Computed values

With DFT-PBE, we obtain for CrAlP2 (I-42d) a magnetic moment of 0.75 μB per atom. With DFT-PBE, we obtain for BeGeN2 (I-42d) a volume of 9.4 Å³ per atom. Calculations on andreyivanovite (CrFeP) (no spin) with DFT-r2SCAN yield a formation energy of -0.28 eV per atom. With DFT-r2SCAN, we obtain for Zr5Nb3Cd2Al4 (Pmm2) a formation energy of -0.32 eV per atom.